crystal, symmetry, theory, shear elastic modulus [GPa], Young modulus [GPa]
CoPdGe, Pnma, GGA-PBEsol, 57, 156